{"compound": "GaGeSb", "space_group": "P-3m1, #164", "method": "r2SCAN+rVV10", "phonon band center [1/cm]": 157, "Debye temperature from the mean phonon frequency [K]": 302, "widest phononic band gap [1/cm]": 0, "ZPE [meV per atom]": 29.2, "constant-volume specific heat capacity at 298 K [J/(g K)]": 0.267}
{"compound": "HfTi2N", "space_group": "Cmmm, #65", "method": "r²SCAN", "average vibrational frequency of the hafnium atoms [1/cm]": 123, "average vibrational frequency of the titanium atoms [1/cm]": 270, "average vibrational frequency of the nitrogen atoms [1/cm]": 525}
{"compound": "Z phase (CrNbN)", "method": "r²SCAN", "average vibrational frequency of the chromium atoms [1/cm]": 255, "average vibrational frequency of the niobium atoms [1/cm]": 206, "average vibrational frequency of the nitrogen atoms [1/cm]": 545}
{"compound": "SrTi4(PO4)6", "space_group": "R-3", "method": "r²SCAN", "average vibrational frequency of the strontium atoms [1/cm]": 105, "average vibrational frequency of the titanium atoms [1/cm]": 328, "average vibrational frequency of the phosphorus atoms [1/cm]": 642, "average vibrational frequency of the oxygen atoms [1/cm]": 508}
{"compound": "ordered Na0.5Li1.5Si3", "space_group": "Pnma, #62", "method": "r²SCAN", "average vibrational frequency of the sodium atoms [1/cm]": 141, "average vibrational frequency of the lithium atoms [1/cm]": 287, "average vibrational frequency of the silicon atoms [1/cm]": 287}
{"compound": "brannerite-type magnesium metavanadate", "method": "r2SCAN+rVV10", "average vibrational frequency of the magnesium atoms [1/cm]": 305, "average vibrational frequency of the vanadium atoms [1/cm]": 402, "average vibrational frequency of the oxygen atoms [1/cm]": 452}
{"compound": "sulvanite-type copper tantalum sulfide", "method": "r²SCAN", "average vibrational frequency of the copper atoms [1/cm]": 127, "average vibrational frequency of the tantalum atoms [1/cm]": 165, "average vibrational frequency of the sulfur atoms [1/cm]": 274}
{"compound": "B1 indium(III) phosphide", "method": "r²SCAN", "average vibrational frequency of the indium atoms [1/cm]": 98, "average vibrational frequency of the phosphorus atoms [1/cm]": 189}